DFT results

[r2SCAN meta-GGA] ZrNbC2 in R-3m, No. 166: cell volume per atom = 12.1 A^3/atom
[r²SCAN+U] LiGdTi2O6 in Pmc21, No. 26: calculated direct gap E_g^dir = 3.76 eV
[r²SCAN+rVV10] YbLu2Te4 in P2/m, No. 10: mass per unit volume = 7.63 g/cm³, E_compound − E_competing phases = 6 meV/atom, cohesive energy = 4.69 eV/atom, DOS at E_F = 0.33 per eV per atom
[r²SCAN+rVV10] Mn2BiSb in P-3m1, No. 164: E_f = -0.14 eV/atom
[r2SCAN meta-GGA] La2LuNiO6 in P21/c, No. 14 (remark: the magnetic order is undecided): largest local moment = 0.87 Bohr magnetons, μ_0M = 0.00 T, energy advantage of parallel spin alignment over the best alternative arrangement = -1 meV per magnetic atom
[r²SCAN+D4] Ti3VS4 in P-3m1, No. 164: average discharge voltage to a 0.05 V cutoff vs. Li metal = 0.67 V, capacity for lithium uptake on discharge to 0.05 V = 664 mAh/g, relative volume change upon reaction with lithium down to 0.05 V = 106 %
[r²SCAN+rVV10] Ti2Cl in R-3m, No. 166: cell volume per atom = 18.2 A^3/atom
[HSE06 hybrid DFT] CsBaF3 in Pnma, No. 62: calculated band gap = 7.73 eV